Calculated properties

We ran ωB97M-V/SMD//B3LYP-D4 with no outer waters on [MoO3Cl]⁻ in aqueous solution (tetrahedral coordination, spin singlet) and found that its WBI(Mo–Cl) is 0.66 and its Mo–O(oxo) WBI is 1.54.